[r2SCAN+rVV10] monoclinic Ag15CuPt8 (010) (space group No. 8): surface energy σ = 1.44 J m-2
[HSE] trigonal Ru4HfBa6CsO18 (space group No. 164): calculated energy gap = 0.00 eV